Simulation summary

At the transition-state theory on optB88-vdW//r²SCAN+rVV10 level, the reaction C7H8N* + H* → toluidine at a full inhibitor layer of p-toluidine (bound by toluidine + OH* → C7H8N* + H2O; 4.2 per nm²) on OH-terminated amorphous HfO2 (6.7 OH nm⁻²) (1.19 nm² supercell) (remark: r2SCAN+rVV10 missed its lab check on layers' densities and losses; one patch of a glass that a learned potential made) shows a log10 of the net rate per site in s⁻¹, ignoring competing reactions (150 °C) of 1.0, a log10 of the net rate per site in s⁻¹, ignoring competing reactions (250 °C) of 4.4, a log10 of the net rate per site in s⁻¹, ignoring competing reactions (350 °C) of 6.7 and a log10 of the net rate per site in s⁻¹, ignoring competing reactions (450 °C) of 8.3. At the transition-state theory on HSE06-D3(BJ)//r²SCAN+rVV10 level, the reaction OMe* + MoOCl4 → Cl* + MoOCl3(OMe) on low-cristobalite SiO2(101) carrying 4.9 surface-bound OCH3 species per nm² (1.63 nm² periodic slab, gas held at 10 Pa) (remark: r2SCAN+rVV10 missed its lab check on sticking probabilities) shows a log10 of the net rate per site in s⁻¹, ignoring competing reactions (150 °C) of -10.2, a log10 of the net rate per site in s⁻¹, ignoring competing reactions (250 °C) of -8.6, a log10 of the net rate per site in s⁻¹, ignoring competing reactions (350 °C) of -7.4 and a log10 of the net rate per site in s⁻¹, ignoring competing reactions (450 °C) of -6.6. According to transition-state theory on r²SCAN+rVV10, the reaction Ru(EtCp)2 → Ru(EtCp)* + EtCp* (Ru(EtCp)2 = bis(ethylcyclopentadienyl)ruthenium) at a full inhibitor layer of butanethiol (bound by BuSH → C4H9S* + ½ H2; 6.1 per nm²), less one molecule per cell, on bare W(110) surface (1.48 nm² periodic slab, gas held at 10 Pa) (remark: not checked against measurements; a structure isn't fully relaxed; from a constrained structure, not a true saddle; the final products' energy is unknown; the reference layer relaxed to a lower form; with estimated vibrations) has a log10 of the net rate per site in s⁻¹, ignoring competing reactions (150 °C) of -50.8, a log10 of the net rate per site in s⁻¹, ignoring competing reactions (250 °C) of -41.5 and a log10 of the net rate per site in s⁻¹, ignoring competing reactions (350 °C) of -35.1. According to transition-state theory on rev-vdW-DF2//r²SCAN+rVV10, the reaction MoO2Br* + H2 → MoHOBr(OH)* on TiN(111) covered by a full O layer sitting where the next N layer would be, one-third H-terminated, with the O-MoO2Br* formed by O-H* + MoO2Br2 → O-MoO2Br* + HBr (0.93 nm² periodic slab, gas held at 10 Pa) (remark: not checked against measurements; a higher saddle may lie on the way; other bonds change too; the product can fall back, so it assumes a further step that takes 1 s; the reference surface relaxed to a lower form) has a log10 of the net rate per site in s⁻¹, ignoring competing reactions (150 °C) of -14.5, a log10 of the net rate per site in s⁻¹, ignoring competing reactions (250 °C) of -13.8, a log10 of the net rate per site in s⁻¹, ignoring competing reactions (350 °C) of -13.3 and a log10 of the net rate per site in s⁻¹, ignoring competing reactions (450 °C) of -12.9. According to transition-state theory on optB88-vdW//r²SCAN+rVV10, the reaction Ru(tmm)(CO)3 → Ru(tmm)(CO)2* + CO* (Ru(tmm)(CO)3 = tricarbonyl(trimethylenemethane)ruthenium) at a full inhibitor layer of p-toluidine (bound by toluidine → C7H8N* + ½ H2; 4.0 per nm²) on bare Cu(111) surface (1.48 nm² periodic slab, gas held at 10 Pa) (remark: not checked against measurements; a surface atom is drawn up, over an unknown barrier; an unconfirmed saddle; the inhibitors move aside, over an unknown barrier; the product can fall back, so it assumes a further step that takes 1 s; with estimated vibrations) has a log10 of the net rate per site in s⁻¹, ignoring competing reactions (150 °C) of -24.2, a log10 of the net rate per site in s⁻¹, ignoring competing reactions (250 °C) of -22.1 and a log10 of the net rate per site in s⁻¹, ignoring competing reactions (350 °C) of -20.7.